formula	case	functional	remark	result
aqueous ionization of [ScCl2(H2O)5]⁺ to [ScCl2(OH)(H2O)3] and H⁺ accompanied by H2O loss	-	PBE0-D3(BJ)/SMD//B3LYP-D4 with 12 explicit outer waters	the same calculation in ωB97M-V/SMD missed its lab check; the method's mean absolute error on like measurements is 2.2 log units; a species may have a lower form	acid dissociation exponent at 25 °C 1.9
aqueous equilibrium [Pb(C2H5O7P2)(H2O)3]⁻ ⇌ [Pb(C2H4O7P2)(H2O)]²⁻ + 2 H2O + H⁺	ligand, in any protonation state: 1-hydroxyethane-1,1-diphosphonate	PBE0-D3(BJ)/SMD//B3LYP-D4 with 12 explicit outer waters	the same calculation in ωB97M-V/SMD missed its lab check; the method's mean absolute error on like measurements is 2.2 log units	acid dissociation exponent at 25 °C 2.7
loss of H⁺ from the monoanion C4H5O5⁻ to form the dianion C4H4O5²⁻ in water	ligand, in any protonation state: L-malate	r2SCAN-D4/SMD//B3LYP-D4 with 12 explicit outer waters	the method's mean absolute error on like measurements is 2.0 log units	acid dissociation exponent at 25 °C 2.7
reaction [Pt(NH3)3(H2O)]²⁺ ⇌ [Pt(NH3)3(OH)]⁺ + H⁺ in aqueous solution	-	ωB97M-V/SMD//B3LYP-D4 with no outer waters and a literature proton hydration energy	this method missed its lab check; the method's mean absolute error on like measurements is 4.1 log units	acid dissociation exponent at 25 °C 3.1; standard reaction Gibbs energy at 25 °C 17.6 kJ/mol
the aqueous equilibrium [AsO2(C2H3O2)(OH)]⁻ ⇌ [AsO3(C2H3O2)]²⁻ + H⁺	ligand, in any protonation state: acetate	ωB97M-V/SMD//B3LYP-D4 with 12 explicit outer waters plus a DLPNO-CCSD(T) correction found without them	the same calculation in ωB97M-V/SMD missed its lab check; the method's mean absolute error on like measurements is 1.9 log units; a species may have a lower form	acid dissociation exponent at 25 °C 8.7
aqueous ionization of [Sr(C2H3O2)(H2O)8]⁺ to [Sr(C2H3O2)(OH)(H2O)6] and H⁺ accompanied by H2O loss	ligand, in any protonation state: acetate	LC-ωPBE-D3(BJ)/SMD//B3LYP-D4 with no outer waters and a literature proton hydration energy	the same calculation in ωB97M-V/SMD missed its lab check; the method's mean absolute error on like measurements is 4.1 log units	acid dissociation exponent at 25 °C 16.9
aqueous-phase deprotonation step [NbO(C2H3O2)(OH)2(H2O)2] → [NbO(C2H3O2)(OH)3(H2O)]⁻ + H⁺	ligand, in any protonation state: acetate	ωB97M-V/SMD//B3LYP-D4 with 12 explicit outer waters plus a DLPNO-CCSD(T) correction found without them	the same calculation in ωB97M-V/SMD missed its lab check; the method's mean absolute error on like measurements is 1.9 log units	acid dissociation exponent at 25 °C 5.4
aqueous-phase deprotonation step [Ce(C10H13N2O8)(H2O)2] → [Ce(C10H12N2O8)(H2O)2]⁻ + H⁺	ligand, in any protonation state: ethylenediaminetetraacetate	ωB97M-V/SMD//B3LYP-D4 with no outer waters and a literature proton hydration energy	this method missed its lab check; the method's mean absolute error on like measurements is 4.1 log units	acid dissociation exponent at 25 °C 0.3; standard reaction Gibbs energy at 25 °C 1.5 kJ/mol
ionization of the monoanion [Mg(C2H5O7P2)(H2O)4]⁻ to the dianion [Mg(C2H4O7P2)(H2O)4]²⁻ and H⁺ in aqueous media	ligand, in any protonation state: 1-hydroxyethane-1,1-diphosphonate	ωB97M-V/C-PCM//B3LYP-D4 with no outer waters and a literature proton hydration energy	the same calculation in ωB97M-V/SMD missed its lab check	acid dissociation exponent at 25 °C 14.1
formation of neutral [Pd(CH2N5)(OH)(H2O)2] and H⁺ from the [Pd(CH3N5)(OH)(H2O)2]⁺ cation in water	ligand, in any protonation state: 5-aminotetrazolate	PBE0-D3(BJ)/SMD//B3LYP-D4 with no outer waters and a literature proton hydration energy	the same calculation in ωB97M-V/SMD missed its lab check; the method's mean absolute error on like measurements is 4.1 log units	acid dissociation exponent at 25 °C 4.8
aqueous-phase dissociation according to [Pb(HSO4)(H2O)5]⁺ ⇄ H⁺ + [Pb(SO4)(H2O)3] + 2 H2O	ligand, in any protonation state: sulfate	r2SCAN-D4/SMD//B3LYP-D4 with no outer waters and a literature proton hydration energy	the same calculation in ωB97M-V/SMD missed its lab check; the method's mean absolute error on like measurements is 4.0 log units	acid dissociation exponent at 25 °C -3.3
aqueous-phase deprotonation step [As(C3H3O4)(OH)2] → [As(C3H2O4)(OH)2]⁻ + H⁺	ligand, in any protonation state: malonate	ωB97M-V/SMD//B3LYP-D4 with 12 explicit outer waters	this method missed its lab check; the method's mean absolute error on like measurements is 1.6 log units	acid dissociation exponent at 25 °C 1.9; standard reaction Gibbs energy at 25 °C 10.6 kJ/mol
the aqueous equilibrium [Mg(H3SiO4)(H2O)5]⁺ ⇌ [Mg(H3SiO4)(OH)(H2O)4] + H⁺	ligand, in any protonation state: silicate	ωB97M-V/SMD//B3LYP-D4 with 12 explicit outer waters	this method missed its lab check; the method's mean absolute error on like measurements is 1.6 log units	acid dissociation exponent at 25 °C 9.6; standard reaction Gibbs energy at 25 °C 54.5 kJ/mol
aqueous ionization of [Au(C3H3O4)(OH)(H2O)2]⁺ to [Au(C3H2O4)(OH)(H2O)] and H⁺ accompanied by H2O loss	ligand, in any protonation state: malonate	ωB97M-V/C-PCM//B3LYP-D4 with no outer waters and a literature proton hydration energy	the same calculation in ωB97M-V/SMD missed its lab check	acid dissociation exponent at 25 °C -10.6
aqueous hydrolysis step [TaO(C2H4NO2)(OH)3]⁻ + H2O → [TaO(C2H4NO2)(OH)4]²⁻ + H⁺	ligand, in any protonation state: glycinate	DLPNO-CCSD(T)/CBS//B3LYP-D4 plus ωB97M-V/SMD solvation with no outer waters and a literature proton hydration energy	the same calculation in ωB97M-V/SMD missed its lab check; the method's mean absolute error on like measurements is 4.4 log units	acid dissociation exponent at 25 °C 18.2
the aqueous equilibrium [Fe(C10H12N2O8)(H2O)]⁻ ⇌ [Fe(C10H12N2O8)(OH)]²⁻ + H⁺	ligand, in any protonation state: ethylenediaminetetraacetate	ωB97M-V/SMD//B3LYP-D4 with no outer waters and a literature proton hydration energy	this method missed its lab check; the method's mean absolute error on like measurements is 4.1 log units	acid dissociation exponent at 25 °C 11.2; standard reaction Gibbs energy at 25 °C 63.8 kJ/mol